First-principles data

compound	system	theory	remark	adsorption energy before reaction (negative if bound) [eV]	reaction energy (from the separated reactants to the product) [eV]
bare Si(001)-2×1 surface	reaction GeH4(g) → GeH3* + H* (dissociative adsorption) at the two atoms of one dimer (bare Si and bare Si), 2.36 nm² surface cell	HSE06-D3(BJ)//r2SCAN+rVV10	not checked against measurements	-0.54	-2.41
α-cristobalite SiO2(101) with 4.9 ≡Si-OH per nm² (one OH per surface Si bearing it)	etch step (*CH2)(*O)2SiF + HCl(g) → (*O)2SiClF + *CH3 (HCl breaking the Si-C back bond; CH2 in place of one of the site's O neighbours), 1.63 nm² surface cell	RPBE//r2SCAN+rVV10	not checked against measurements	-0.16	1.07